Simulation summary

At the MS-PBEl level, MgTiAg4 (Cmmm, orthorhombic) shows a volume of 17.1 Å³ per atom.
According to PBEsol, Co4AuSn5 (P4/mmm) has a density of states within about 0.2 eV of the Fermi level of 0.816 states/eV per atom, a spin polarisation near the Fermi level of -42.51 % and a largest spin moment on one atom of 0.647 μB.
According to r2SCAN, CuZn5O6 (P3m1, trigonal) has a formation energy of -1.46 eV per atom.
At the rev-vdW-DF2 level, TlHCl2 (P21/m) (remark: doubtful) shows a hole mass (harmonic mean over directions) of 0.978 m_e.